Simulation summary

| compound | symmetry | measured | method | net magnetization [μB per atom] |
|---|---|---|---|---|
| Y2CuAl3 intermetallic | Cm | - | r2SCAN | 0.09 |
| strontium ytterbium niobium oxide Sr2YbNbO6 | P2_1/c | - | r2SCAN | 0.00 |
| Mn5O9F | P1 | - | r2SCAN+U+rVV10 | 1.07 |
| yttrium manganese silicide YMnSi | Pnma | - | r2SCAN | 0.00 |
| potassium thallium manganese bromide KTlMn2Br6 | C2/c | - | r2SCAN+U+rVV10 | 0.00 |
| Nb6CoRu intermetallic | Pm-3 | - | r2SCAN | 0.00 |
| Li4CuP6O18 | P1 | - | r2SCAN+U | 0.03 |
| iron aluminum carbide Fe6Al2C | P4/mmm | - | r2SCAN | 0.62 |
| V3SeCl7 | Cm | - | r2SCAN+U+rVV10 | 0.00 |
| PbFCl-type europium oxychloride | P4/nmm | - | r2SCAN | 2.00 |
| Sc3Sn | Pmmn | - | r2SCAN | 0.00 |
| nickel tin selenide Ni4SnSe8 | F-43m | - | r2SCAN | 0.00 |
| Cu4MgGa2Al2O4(AsO4)4 | P1 | - | r2SCAN+U | 0.06 |
| VCr4Mn5 intermetallic | P4/mmm | - | r2SCAN | 0.32 |
| V2Pd8In intermetallic | C2/m | - | r2SCAN | 0.00 |
| GaUF6 | Fm-3m | - | r2SCAN+U | 0.00 |
| Ce3N2Te2 | C2/m | - | r2SCAN | 0.29 |
| magnesium cobalt ruthenium oxide MgCoRuO6 | P-31c | - | r2SCAN+U | 0.11 |
| Co2MnSn intermetallic | Fm-3m | saturation moment per atom 1.27 μB | r2SCAN | 1.30 |
| Sr8NiRh2 intermetallic | P-1 | - | r2SCAN | 0.05 |
| Ce2Pt2In intermetallic | P4/mbm | - | r2SCAN | 0.00 |
| NiCrAsO6 | P4_2nm | - | r2SCAN+U | 0.33 |
| La2MnIr3 intermetallic | R-3m | - | r2SCAN | 0.00 |
| lithium manganese iridium oxide Li2MnIrO6 | C2 | - | r2SCAN+U | 0.00 |
| Ce2Zn17 | R-3m | - | r2SCAN | 0.00 |
| AgHg(SO4)2 | C2/m | - | r2SCAN | 0.00 |
| Mn2CoInN | P4/mmm | - | r2SCAN | 0.00 |
| Fe2P2O7 | C2/m | - | r2SCAN+U | 0.00 |
| AgSeF6 | Fm-3m | - | r2SCAN | 0.00 |
| cesium lead neptunium selenide Cs2PbNp2Se6 | C2/m | - | r2SCAN+rVV10 | 0.00 |
| Na2NiGaO4 | P2/m | - | r2SCAN+U | 0.12 |
| Ti4Ni3Pd2 intermetallic | C2/m | - | r2SCAN | 0.28 |